First-principles data

- amorphous In-Ga-Zn oxide (In:Ga:Zn = 1:4:1), O atom (neighbours Ga at 1.84 Å (which has 4 O), Ga at 1.97 Å (3 O), In at 2.14 Å (6 O); 2.52 Å from the defect) at an O vacancy with one H 2.6 Å away (charge -1; as H on metal; the missing O was bonded to 1 In and 2 Ga; the metals nearest to the vacant site are Ga at 1.4 Å, In at 1.9 Å, Ga at 2.1 Å, Zn at 3.1 Å and Ga at 3.4 Å): HSE06 ΔSCF on r²SCAN geometries (remark: not checked against measurements; a learned potential made the glass; metals trap two of the electrons, and in HSE06 such forms are almost never as stable as charge +1; without the cell's charged background, about 0.2 eV higher per unit of positive charge) ΔBE(O 1s) relative to the O mean in the defect-free film -0.26 eV
- rearranged form of fluorinated wurtzite ZnO(10-10), with F, recoil ejection of O from the surface, kick along the outward normal to the O atom, which has 3 O-Zn bonds to the surface and lies 1.73 Å below the highest atom, 1.34 nm² cell at 0 K, one trajectory after a recoil of 7.284 eV: r²SCAN molecular dynamics O height change z(91 fs) − z(0) 3.50 Å
- amorphous In-Ga-Zn-O (In:Ga:Zn = 3:2:1), O atom (bonded to 1 In, 2 Ga and 1 Zn; 3.14 Å from the defect) at an O vacancy with one H 2.3 Å away (charge -1; as H on metal; the missing O was bonded to 2 In and 2 Ga; the metals nearest to the vacant site are In at 1.8 Å, Ga at 2.2 Å, In at 2.4 Å, Ga at 2.4 Å and In at 2.8 Å): HSE06 on r²SCAN geometries (remark: such values missed their lab check; a learned potential made the glass; metals trap two of the electrons, and in HSE06 such forms are almost never as stable as charge +1) ¹⁷O quadrupolar coupling constant C_Q 3.29 MHz
- initially bare α-Al2O3(1-102), after replacing 8.2 O per nm² by 2 F each, 1.22 nm² cell: r²SCAN+rVV10 (remark: a rebuilt layer, which a real surface needn't reach) broken backbonds per supercell 3